First-principles data

Within transition-state theory on r2SCAN+rVV10, the reaction Hf(NMe2)4 → HfC8H24N4(H)* (in which the surface's O-H bond parts, with what it took from the surface in brackets; Hf(NMe2)4 = tetrakis(dimethylamido)hafnium) at a full inhibitor layer of FC6H4NH2 (bound by FC6H4NH2 + OH* → C6H5NF* + H2O; 3.3 per nm²) on amorphous HfO2 with 6.7 OH per 100 Å² of surface (1.19 nm² cell, gas at 10 Pa) (remark: not checked against measurements; one patch of a glass that a learned potential made; the product can fall back, so it assumes a further step that takes 1 s; with estimated vibrations) is found to have a log10 of the net rate per site in s⁻¹, ignoring competing reactions (150 °C) of -12.6, a log10 of the net rate per site in s⁻¹, ignoring competing reactions (250 °C) of -14.2 and a log10 of the net rate per site in s⁻¹, ignoring competing reactions (350 °C) of -15.2. The reaction [C6H5O3P]H* + MoO2Cl2 → [C6H5O3P]MoO2Cl* + HCl at a full inhibitor layer of phenylphosphonic acid (bound by PhPO3H2 + OH* → PC6H6O3* + H2O; 3.4 per nm²), less one molecule per cell, on amorphous SiO2 with 4.1 OH per 100 Å² of surface (1.45 nm² cell, gas at 10 Pa) was studied in transition-state theory on rev-vdW-DF2//r2SCAN+rVV10 (remark: not checked against measurements; a chelated product may be lower; one patch of a glass that a learned potential made; the slab has a lower form; with estimated vibrations), where its log10 of the net rate per site in s⁻¹, ignoring competing reactions (250 °C) equals 0.8, its log10 of the net rate per site in s⁻¹, ignoring competing reactions (400 °C) equals 0.4 and its log10 of the net rate per site in s⁻¹, ignoring competing reactions (550 °C) equals 0.2. The reaction [C4H9S]* + InMe3 → Me* + [C4H9S]InMe2 (InMe3 = trimethylindium) at a full inhibitor layer of butanethiol (bound by BuSH → C4H9S* + ½ H2; 5.6 per nm²) on clean TiN(100) surface (1.78 nm² cell) was studied in r2SCAN+rVV10 (remark: not checked against measurements; from a constrained structure, not a true saddle; its electronic state is in doubt; the constraint may raise the top; the reference layer relaxed to a lower form), where its activation barrier (from the adsorbed state) equals 1.99 eV.